First-principles data

formula & symmetry & case & theory & remark & ΔE vs. Pm order [meV per atom] \\
\hline
MgCd3Te4 & No. 8 & Cm chemical order, 46% hetero-pairs & PET-OMat-S (machine-learned potential) & - & -0.103 \\
Pb8S3Se5 & No. 47 & - & GGA-PBEsol & - & 2.314 \\
MgCdZn2O4 & No. 38 & - & PBEsol+D3 & - & -1.813 \\
GaAlN2 & No. 26 & - & DFT-LDA & - & 0.036 \\
HfTaC2 & P2/m & P2/m order & SCAN & doubtful: it includes the strain energy of another functional's geometry & -2.748 \\
Mg4SSe3 & Cm & Cm order with 46% unlike pairs & r²SCAN & doubtful: it includes the strain energy of another functional's geometry & -0.303 \\
InAlAsSb & No. 46 & Cm configuration & GGA-PBEsol & - & -1.288 \\
Ge4Se3S & No. 7 & - & PET-MAD-S 1.6 (machine-learned potential) & doubtful: it includes the strain energy of another functional's geometry & -0.653 \\
Ta2SSe3 & No. 8 & - & PET-OMAD-S (machine-learned potential) & doubtful: it includes the strain energy of another functional's geometry & -0.380 \\
TaNbO5 & No. 1 & P1 chemical order, 67% hetero-pairs & GGA-PBEsol & doubtful: it includes the strain energy of another functional's geometry & -2.605 \\
Ga3AlSb4 & No. 9 & - & AM05 & doubtful: it includes the strain energy of another functional's geometry & -0.023 \\
Bi2Sb2Se3STe2 & No. 160 & - & r²SCAN+rVV10 & doubtful: it includes the strain energy of another functional's geometry & -2.042 \\
MoSeTe & No. 38 & - & rev-vdW-DF2 & - & 7.338 \\
Pt2SSe3 & P-1 & - & r²SCAN+rVV10 & doubtful: it includes the strain energy of another functional's geometry & -0.831 \\